Calculated properties

Q: What does DFT (PBEsol) give for tetragonal Au1 In5 S4 Se4 (P$\bar{4}$2m, #111) (remark: without LO-TO splitting)?
A: The maximum zone-center phonon frequency (no LO-TO splitting) is 337 1/cm.